[r2SCAN+rVV10//rev-vdW-DF2] reaction Ir(cod)(Cp)* → Ir(cyclo[CCH2CH2CHCHCH2CH2CH])(Cp)* + H* on Ir(111), cod: 1,5-cyclooctadiene (remark: this method puts whole depositions too far uphill): ΔE of reaction with adsorbates at infinite separation = -3.00 eV
[ωB97M-V//ωB97X-D3(BJ)] the gas-phase ion-pair formation e⁻ + Ta(NtBu)(OH)3 → Ta(OH)3⁺ + NtBu⁻ + e⁻ (remark: not checked against measurements): thermodynamic threshold energy at 0 K = 11.81 eV
[B2GP-PLYP-D3(BJ)//ωB97X-D3(BJ)] gas-phase dissociation Cu(nacnac)(PH3) → Cu(nacnac) + PH3, nacnac: N,N'-dimethyl-2,4-pentanediiminato (remark: not checked against measurements): bond strength (BDE, 0 K) = 1.22 eV
[r2SCAN+rVV10] atomic F adsorbed on amorphous Si2N2O with 1.7 NH2, 3.4 OH and 3.4 NH per nm², θ = 0.85 nm⁻² (remark: one small patch, and a learned potential made the glass; the surface is metastable, as it has a lower form; a bond of the surface opens): surface preparation energy (distortion to the adsorption geometry) = 4.07 eV, ΔE_int of the deformed adsorbate and slab = -7.64 eV, nonlocal dispersion component of E_ads = -0.07 eV, zero-point vibrational energy difference upon adsorption = 0.07 eV, harmonic wavenumber of the highest-frequency adsorbate mode = 874 cm⁻¹
[HSE06 on r2SCAN geometries] amorphous Ga-Zn oxide (Ga:Zn = 1:1), O atom (neighbours Ga at 1.90 Å (which has 4 O), Zn at 1.96 Å (3 O), Zn at 1.99 Å (3 O), Zn at 2.00 Å (4 O); 2.55 Å from the defect) at an O vacancy (charge +1; the missing O was bonded to 1 Ga and 3 Zn; nearest metals Zn at 1.9 Å, Zn at 1.9 Å, Ga at 2.0 Å, Zn at 2.1 Å and Zn at 3.7 Å) (remark: a learned potential made the glass; this form is never the stable one in HSE06): s-orbital spin population in the atom's PAW sphere = 0.007 electrons, p-orbital spin population in the atom's PAW sphere = 0.049 electrons
[r2SCAN+rVV10 on rescaled r2SCAN geometries] HfC (space group Fm-3m): formation energy from the elements = -1.2 eV per atom; vs expt.: formation enthalpy -230.3 kJ/mol (B1, 298 K)
[PBE0-D3(BJ)/SMD//B3LYP-D4] aqueous oxidation of the Si-Si bond of SiF-Si at a corner of a ten-atom cage cut from silicon and capped with H, as on a (111) face (a cluster model of silicon) by HO2⁻, reactants plus 3 explicit H2O, etchant conc. 1 M, multistep oxidative route (remark: this method missed its lab check): complexation free energy at 25 °C (reactant complex minus separated reactants) = 16.9 kJ mol⁻¹, ΔG‡(TS1) vs. separated reactants (Si–O formation + H transfer, 25 °C) = 48.3 kJ mol⁻¹, G(first intermediate, adduct) − G(separated reactants) at 25 °C = -5.2 kJ mol⁻¹, Gibbs energy of the 2nd intermediate with respect to the infinitely separated reactants at 25 °C (bond ruptured, new group attached to the centre) = 12.9 kJ mol⁻¹, Gibbs energy of the third transition state relative to the separated reactants (Si-O forms, O-O breaks and H transfer, 25 °C) = 51.9 kJ/mol, G_rel of the product complex (25 °C, reference: infinitely separated reactants) = -484.1 kJ mol⁻¹
[DD-PBE0 on HSE06 geometries] InGaZnO4 (space group P2/m), Mn_Ga center, Ga and Zn ordered in rows, charge 0, spin 2, about Cs symmetry, nucleus: Zn with 4 O at 1.97 to 2.03 Å, 3.13 Å from the atom with the most spin, mean of 2 alike (remark: the isotropic part lacks core polarization): isotropic part of the zinc-67 hyperfine coupling = 1.91 MHz, Zn-67 anisotropic HFCC A_dip (A∥ = A_iso + 2A_dip) = 0.18 MHz
[transition-state theory on r2SCAN-D4//PBE0-D3(BJ)] gas-phase reaction MoO2Br2 + NH3 → MoO2Br(NH2) + HBr (remark: not checked against measurements; the barrier from the reactants' complex may be much higher): log10 of the pseudo-first-order rate constant in s⁻¹ at 100 Pa of co-reactant and 200 °C = -4.4, log10 of the pseudo-first-order rate constant in s⁻¹ at 100 Pa of co-reactant and 300 °C = -3.1, log10 of the pseudo-first-order rate constant in s⁻¹ at 100 Pa of co-reactant and 400 °C = -2.2
[rev-vdW-DF2] acetylacetone (Hacac) adsorbed on the Cu(111) surface, Hacac: acetylacetone (enol) (remark: this method missed its lab check): adsorption energy (negative values indicate binding) = -0.58 eV, formation energy (gas-phase references: CH4, H2O, H2) = 4.72 eV
[r2SCAN+rVV10] rutile TiO2 with 4 interstitial H and 1 Ti vacancy in 8 formula units, lowest-energy configuration found, zero stress, space group P1 (remark: not checked against measurements): length of the shortest bond to any hydrogen atom = 0.974 angstrom, effective CN of H atoms = 1
[transition-state theory on ωB97M-V//PBE0-D3(BJ)] gas-phase reaction Sn(tBu)(NMe2)3 + HF → Sn(tBu)F(NMe2)2 + HNMe2 (remark: not checked against measurements; the reactants first form a complex; the barrier from the reactants' complex may be much higher): log10 of the pseudo-first-order rate constant in s⁻¹ at 100 Pa of co-reactant and 400 °C = 6.9
[PBEsol ΔSCF on r2SCAN+rVV10 geometries] a-Al2O3 with F coverage of 7.2 nm⁻², surface Al atom (bonded to F and 4 O, and to Br of the adsorbate; 1.8 Å below the adsorbate-free surface's top heavy atom) beside intact adsorbed HBr, θ = 0.90 nm⁻² (remark: its lab check passed, but had no case like this; one small patch, and a learned potential made the glass; the surface is metastable, as it has a lower form; a bond of the surface opens): XPS chemical shift of Al 2p3/2 from the substrate component = 0.58 eV
[PBEsol ΔSCF on r2SCAN geometries] 4H-SiC, S_C center, 4H polytype, charge +2, on the C site with 4 Si at 1.88 to 1.90 Å, atom: Si with 3 C at 1.83 to 1.84 Å and 1 S at 2.18 Å, 2.2 Å from the defect (remark: such values missed their lab check; the frozen core may make Si's shifts 10 to 20% too large): Si 2p core-level shift relative to the same site in the perfect crystal = 1.31 eV, Si 2p binding energy minus its site-averaged value in the defect-free lattice = 1.29 eV
[ωB97M(2)//PBE0-D3(BJ)] the gas-phase reaction BMe2(NHEt) → BMe2(NH2) + C2H4 (remark: not checked against measurements): single-step enthalpy barrier at 298 K = 355.9 kJ mol⁻¹
[HSE06 ΔSCF on r2SCAN+rVV10 geometries] gaseous tantalum pentabromide (TaBr5), Br atom (bonded to Ta; Br-Ta 2.48 Å; one of 2 alike), isolated molecule (remark: its lab check passed, but lacked some of these elements): bromine 3d5/2 ionisation energy referred to the vacuum level and calibrated against one measured line = 75.59 eV, Br 3d5/2 BE shift (reference: Br attached to H in HBr vapor) = -1.77 eV